Computed values

[r2SCAN meta-GGA] Ti₂MoGe₂ in P4/mbm: mean Bader charge on titanium atoms = 1.31 e, mean Bader charge on molybdenum atoms = -0.17 e, mean Bader charge on germanium atoms = -1.23 e
[r2SCAN meta-GGA] Ba₃In₂Al₃ in P6₃/mmc: bulk modulus = 35 GPa
[r2SCAN meta-GGA] Hf₄FeZn₃ in P4/mmm: 11 component of the elastic stiffness tensor in Voigt notation = 179 GPa, 12 component of the elastic stiffness tensor in Voigt notation = 102 GPa, 13 component of the elastic stiffness tensor in Voigt notation = 104 GPa, 33 component of the elastic stiffness tensor in Voigt notation = 165 GPa, 44 component of the elastic stiffness tensor in Voigt notation = 72.6 GPa, 66 component of the elastic stiffness tensor in Voigt notation = 80.6 GPa
[r2SCAN meta-GGA] ZrMoB₃ in Cmcm: imaginary part of the interband dielectric function at 3 eV = 17, imaginary part of the interband dielectric function at 5 eV = 11
[r2SCAN meta-GGA] LaPt₄Zn in F-43m: DOS at EF = 0.35 per eV per atom
[r2SCAN+U] KPu2Br8 in P-1: mean Bader charge on potassium atoms = 0.89 e, mean Bader charge on plutonium atoms = 2.06 e, mean Bader charge on bromine atoms = -0.63 e
[r2SCAN meta-GGA] PtAuAl₂ in P4mm: optical dielectric constant (real part, 633 nm) = -1.4, imaginary part of the dielectric function at 633 nm = 25
[r2SCAN meta-GGA] Ba₂RhAgGa in P4/nmm: unscreened plasma energy of the conduction electrons = 2.33 eV, minimum principal-axis bare plasma energy ħω_p,min = 1.73 eV, lowest bulk plasmon energy = 8.81 eV, −ε′/ε″ (633 nm) = 0.30, solar absorptance of an opaque sample = 48 %, visible light transmittance of a 10 nm film = 46 %
[r2SCAN meta-GGA] La₃Ni₂Ga₄ in C2/m: optical dielectric constant (real part, 633 nm) = -0.96, imaginary part of the dielectric function at 633 nm = 18
[r2SCAN+rVV10] Na₂SrCeCl₈ in P2/m: mean Bader charge on sodium atoms = 0.89 e, mean Bader charge on strontium atoms = 1.64 e, mean Bader charge on cerium atoms = 2.23 e, mean Bader charge on chlorine atoms = -0.71 e
[r2SCAN+rVV10] AgInBr₄ in P-42c: enthalpy of formation = -0.8 eV/atom
[r2SCAN meta-GGA] BaY₄Ag₅ in P4/mmm: DOS at EF = 0.70 per eV per atom
[r2SCAN meta-GGA] AuIn₂ in Fm-3m: 11 component of the elastic stiffness tensor in Voigt notation = 91.8 GPa, 12 component of the elastic stiffness tensor in Voigt notation = 55.6 GPa, 44 component of the elastic stiffness tensor in Voigt notation = 24.8 GPa
[r2SCAN meta-GGA] Y₄Pd₁₅In in P4/mmm: average QTAIM atomic volume of Y = 13.2 Å³, average QTAIM atomic volume of Pd = 18.1 Å³, average QTAIM atomic volume of In = 14.8 Å³
[r2SCAN meta-GGA] Zr₃Fe₇ZnAl in R3m: Al 3p electron count per atom (filled states) = 2.5, band center ε_3p − EF of occupied Al states = -3.30 eV
[GW (G₀W₀@r2SCAN)] TiMnIrSi in F-43m: quasi-particle pole strength at the valence band top = 0.74, quasiparticle renormalization factor Z at the CBM = 0.74